At the DFT (r2SCAN) level, HfInZr [I4mm, No. 107] shows a formation enthalpy of -0.3 eV atom⁻¹.
At the GAM level, ordered BaPdTe<sub>0.25</sub>Se<sub>0.75</sub> [Imm2, No. 44] shows a formation enthalpy of -1.0 eV atom⁻¹.
According to r2SCAN+rVV10, Al<sub>8</sub>AuPt<sub>3</sub> [Pm-3m, No. 221] has a formation enthalpy of -0.8 eV atom⁻¹.
At the PET-MAD-S 1.6 (machine-learned potential) level, AlGaInSb<sub>3</sub> [Cmc2<sub>1</sub>, No. 36] shows a formation enthalpy of -0.2 eV atom⁻¹.
At the SevenNet-0 (machine-learned potential) level, CdMg<sub>2</sub>Se<sub>2</sub>Te [Cc, No. 9] shows a formation enthalpy of -0.9 eV atom⁻¹.
According to MS0, InGaNAs [Pm] (remark: doubtful: it includes the strain energy of another functional's geometry) has a formation enthalpy of 0.1 eV atom⁻¹.
At the DFT (r2SCAN) level, LuO<sub>4</sub>Sb [C2/c, No. 15] shows a formation enthalpy of -2.6 eV atom⁻¹.
According to rSCAN, ordered TaW<sub>0.5</sub>Mo<sub>0.5</sub>P<sub>2</sub> [P-6m2, No. 187] (remark: doubtful: it includes the strain energy of another functional's geometry) has a formation enthalpy of -0.8 eV atom⁻¹.
According to SevenNet-l3i5 (machine-learned potential), CuRh<sub>2</sub>Zn<sub>3</sub> [Cmmm, No. 65] has a formation enthalpy of -0.4 eV atom⁻¹.
At the PET-OMat-S (machine-learned potential) level, Ag<sub>3</sub>GaLa<sub>2</sub> [Cm, No. 8] shows a formation enthalpy of -0.4 eV atom⁻¹.
According to DFT (r2SCAN), LuH2O2Cl [P21/m] has a formation enthalpy of -2.3 eV atom⁻¹.
At the SOGGA11 level, Ti2AlC [R-3m] shows a formation enthalpy of -0.8 eV atom⁻¹.
According to PET-OMat-S (machine-learned potential), LiCa2La3Co3Cu3 [C2] has a formation enthalpy of 0.0 eV atom⁻¹.
At the DFT (LDA) level, ordered Ti<sub>2</sub>Ni<sub>2</sub>InSb<sub>0.5</sub>P<sub>0.5</sub> [I-4, No. 82] (remark: doubtful: it includes the strain energy of another functional's geometry) shows a formation enthalpy of -0.6 eV atom⁻¹.
According to hybrid DFT (HSE06), AlHfN<sub>4</sub>W<sub>2</sub> [P3m1, No. 156] has a formation enthalpy of -0.5 eV atom⁻¹.
According to PET-MAD-S 1.6 (machine-learned potential), AgPdSc [Cmcm, No. 63] has a formation enthalpy of -0.6 eV atom⁻¹.
According to DFT (r2SCAN), O<sub>5</sub>SeW<sub>2</sub> [I4/mmm, No. 139] has a formation enthalpy of -1.7 eV atom⁻¹.
According to DFT (r2SCAN), NbNiSi [P-62m] has a formation enthalpy of -0.7 eV atom⁻¹.
At the PET-OMat-S (machine-learned potential) level, HfPd<sub>5</sub> [Cmmm, No. 65] shows a formation enthalpy of -0.6 eV atom⁻¹.
At the MACE-MPA-0 (machine-learned potential) level, BaMgOSr<sub>2</sub> [P4/mmm, No. 123] shows a formation enthalpy of -1.1 eV atom⁻¹.
According to optB86b-vdW, Li2InCl3 [Immm] has a formation enthalpy of -1.6 eV atom⁻¹.
At the MACE-MPA-0 (machine-learned potential) level, AlC<sub>2</sub>MoTi<sub>2</sub> [P3m1, No. 156] shows a formation enthalpy of -0.6 eV atom⁻¹.
According to PET-OMat-S (machine-learned potential), AgB<sub>4</sub>Ba<sub>2</sub>Ir<sub>2</sub>Rh [C222, No. 21] has a formation enthalpy of -0.2 eV atom⁻¹.
At the MACE-MPA-0 (machine-learned potential) level, H<sub>6</sub>K<sub>2</sub>Pd [Fm-3m, No. 225] shows a formation enthalpy of -0.3 eV atom⁻¹.
According to DFT (LDA), CTiV [Cmmm, No. 65] (remark: doubtful: it includes the strain energy of another functional's geometry) has a formation enthalpy of -0.6 eV atom⁻¹.
According to r2SCAN+rVV10, orthorhombic CuGeO<sub>3</sub> [Pmma, No. 51] (remark: not the ground state) has a formation enthalpy of -1.4 eV atom⁻¹.
At the DFT (PBEsol) level, IrSi<sub>2</sub>Ti<sub>2</sub> [P4/mbm, No. 127] shows a formation enthalpy of -1.0 eV atom⁻¹.
At the TM level, AgNiTe<sub>2</sub> [R-3m, No. 166] (remark: doubtful: it includes the strain energy of another functional's geometry) shows a formation enthalpy of -0.1 eV atom⁻¹.
At the PET-OMat-S (machine-learned potential) level, AlAsIn<sub>2</sub>P<sub>2</sub> [P-3m1, No. 164] shows a formation enthalpy of -0.1 eV atom⁻¹.
According to HSE06+D3(BJ), WTa2S5Te [Cm] has a formation enthalpy of -1.0 eV atom⁻¹.
At the DFT (PBEsol) level, Au<sub>2</sub>B [P6<sub>3</sub>/mmc, No. 194] shows a formation enthalpy of 0.4 eV atom⁻¹.
According to DFT (LDA), Cu<sub>5</sub>Sc [F-43m, No. 216] has a formation enthalpy of -0.2 eV atom⁻¹.